Calculated properties

Calculations on the band of the antisymmetric deformation of CH3 bonded to Si (6 modes per cell) at the reacting site before the step SiMe3* → SiMe2* + Me* (earlier: SiMe3(NMe2) dissociates at its bond to NMe2) on bare (111)-oriented Ir (1.0 nm² per periodic cell) with r²SCAN+rVV10 (remark: such values missed their lab check in r2SCAN+rVV10) yield a harmonic wave number of the lowest-energy mode in the band of 1415 cm⁻¹ and a max. harmonic freq. in the band of 1445 cm⁻¹.
With r²SCAN+rVV10, we obtain for the band of the rock of CH3 bonded to Si (the highest in wavenumber of 3 such; 3 modes per cell) at the reacting site before the step O-SiMe3* + AlCl3 → O-AlCl2* + SiMe3Cl (earlier: SiMe3(NMe2) binds at O-H and loses NMe2 as HNMe2) on α-cristobalite SiO2(101) with 4.9 single silanols per nm² (1.6 nm² cell) (remark: such values missed their lab check in r2SCAN+rVV10) a harmonic wave number of the lowest-energy mode in the band of 852 cm⁻¹, a max. harmonic freq. in the band of 874 cm⁻¹, a harmonic frequency (E ⊥ surface) of 874 cm⁻¹ and a harmonic vibrational frequency (E ∥ surface) of 856 cm⁻¹.
With r²SCAN+rVV10, we obtain for the band of the bend of SiH bonded to three Si (2 modes per cell) at the reacting site before the step Si-H* + SiPh(OMe)3 → Si-SiPh(OMe)2* + MeOH on H-passivated Si(100)-2×1 surface made up of H–Si–Si–H dimers (1.2 nm² per periodic cell) a harmonic wave number of the lowest-energy mode in the band of 613 cm⁻¹ and a max. harmonic freq. in the band of 621 cm⁻¹.
With r²SCAN+rVV10, we obtain for the band of the umbrella of CH3 bonded to Si (3 modes per cell) at the reacting site after the step SiMe3(NMe2) → SiMe3* + NMe2* on bare (111)-oriented Al (1.1 nm² per periodic cell) (remark: such values missed their lab check in r2SCAN+rVV10; the product may have lower forms) a harmonic wave number of the lowest-energy mode in the band of 1237 cm⁻¹ and a max. harmonic freq. in the band of 1250 cm⁻¹.
With r²SCAN+rVV10, we obtain for the band of the antisymmetric C-H stretch of CH3 bonded to Al (2 modes per cell) at the reacting site after the step AlMe2* → AlMe* + Me* (earlier: AlMe3 monomer dissociates at its bond to Me) on bare amorphous-InGaZnO4 surface (1.2 nm² per periodic cell) (remark: such values missed their lab check in r2SCAN+rVV10; one small patch, and a learned potential made the glass; the product may have lower forms) a harmonic wave number of the lowest-energy mode in the band of 3073 cm⁻¹ and a max. harmonic freq. in the band of 3094 cm⁻¹.
Calculations on the band of the antisymmetric deformation of CH3 bonded to N (mixed with the umbrella of CH3 bonded to N; 16 modes per cell) at the reacting site after the step Hf(NMe2)4 → Hf(NMe2)3* + NMe2* on p(2×2) buckled-dimer reconstruction of clean Ge(100) (1.3 nm² per periodic cell) with r²SCAN+rVV10 (remark: the product may have lower forms) yield a harmonic wave number of the lowest-energy mode in the band of 1430 cm⁻¹, a max. harmonic freq. in the band of 1502 cm⁻¹, a harmonic frequency (E ⊥ surface) of 1478 cm⁻¹ and a harmonic vibrational frequency (E ∥ surface) of 1457 cm⁻¹.
Calculations on the band of the scissor of NH2 bonded to Si (3 modes per cell) at the reacting site before the step N-H* + Si(nPr)(OMe)3 → N-Si(nPr)(OMe)2* + MeOH on NH2/NH-terminated β-Si3N4(0001) (6.0 NH2 nm⁻², 6.0 NH nm⁻²) (1.5 nm² per periodic cell) with r²SCAN+rVV10 (remark: such values missed their lab check in r2SCAN+rVV10) yield a harmonic wave number of the lowest-energy mode in the band of 1525 cm⁻¹, a max. harmonic freq. in the band of 1532 cm⁻¹, a harmonic frequency (E ⊥ surface) of 1532 cm⁻¹ and a harmonic vibrational frequency (E ∥ surface) of 1525 cm⁻¹.
Calculations on the band of the antisymmetric deformation of CH3 bonded to C (the higher in wavenumber of 2 such; 3 modes per cell) at the reacting site after the step ZnEt2 → ZnEt* + Et* on bare (111)-oriented Rh (1.0 nm² per periodic cell) with r²SCAN+rVV10 (remark: such values missed their lab check in r2SCAN+rVV10; the product may have lower forms) yield a harmonic wave number of the lowest-energy mode in the band of 1448 cm⁻¹ and a max. harmonic freq. in the band of 1479 cm⁻¹.
Calculations on the band of the antisymmetric deformation of CH3 bonded to Ru and Si (the lower in wavenumber of 2 such; 2 modes per cell) at the reacting site after the step SiHMe3 → SiMe3* + H* on bare (0001)-oriented Ru (1.0 nm² per periodic cell) with r²SCAN+rVV10 (remark: such values missed their lab check in r2SCAN+rVV10; the product may have lower forms) yield a harmonic wave number of the lowest-energy mode in the band of 1319 cm⁻¹ and a max. harmonic freq. in the band of 1336 cm⁻¹.
Calculations on the band of the rock of CH3 bonded to N (the 3rd highest in wavenumber of 3 such; 2 modes per cell) at the reacting site after the step SiMe3(NMe2) → SiMe3* + NMe2* on bare β-Ga2O3(010) (1.4 nm² cell) with r²SCAN+rVV10 (remark: such values missed their lab check in r2SCAN+rVV10; the product may have lower forms) yield a harmonic wave number of the lowest-energy mode in the band of 1129 cm⁻¹ and a max. harmonic freq. in the band of 1134 cm⁻¹.
Calculations on the band of the umbrella of CH3 bonded to two Mo and Pt (mixed with the umbrella of CH3 bonded to Pt; 2 modes per cell) at the reacting site after the step Pt(MeCp)Me3 → Pt(MeCp)Me2* + Me* on bare Mo(110) (1.1 nm² cell) with r²SCAN+rVV10 (remark: such values missed their lab check in r2SCAN+rVV10; other bonds also changed, which the equation doesn't show; the product may have lower forms) yield a harmonic wave number of the lowest-energy mode in the band of 1176 cm⁻¹ and a max. harmonic freq. in the band of 1188 cm⁻¹.
Calculations on the band of the O-H stretch of hydrogen-bonded OH bonded to two Hf (3 modes per cell) at the reacting site before the step O-H* + TaCl5 → O-TaCl4* + HCl on hydroxylated m-HfO2(-111) surface (OH coverage: 2.3 nm⁻² terminal, 2.3 nm⁻² bridging) (1.3 nm² per periodic cell) with r²SCAN+rVV10 (remark: such values missed their lab check in r2SCAN+rVV10) yield a harmonic wave number of the lowest-energy mode in the band of 3109 cm⁻¹ and a max. harmonic freq. in the band of 3114 cm⁻¹.
With r²SCAN+rVV10, we obtain for the band of the antisymmetric deformation of CH3 bonded to C (mixed with the scissor of CH2 bonded to C and Ru; C-C stretch of C bonded to three C and Ru; 6 modes per cell) at the reacting site after the step Ru(dmbd)(CO)3 → Ru(dmbd)(CO)2* + CO (dmbd = 2,3-dimethylbutadiene) on hydroxylated α-Al2O3(0001), with 15.3 bridging OH per nm² (1.4 nm² cell) (remark: such values missed their lab check in r2SCAN+rVV10; the product may have lower forms) a harmonic wave number of the lowest-energy mode in the band of 1438 cm⁻¹ and a max. harmonic freq. in the band of 1504 cm⁻¹.
Calculations on the band of the antisymmetric deformation of CH3 bonded to Si (2 modes per cell) at the reacting site after the step SiH3CH3(g) → SiH2CH3* + H* (at the two atoms of one dimer (bare Si and bare Si)) on clean Si0.5Ge0.5(001)-2×1 (2.5 nm² cell) with r²SCAN+rVV10 (remark: the product may have lower forms) yield a harmonic wave number of the lowest-energy mode in the band of 1438 cm⁻¹ and a max. harmonic freq. in the band of 1444 cm⁻¹.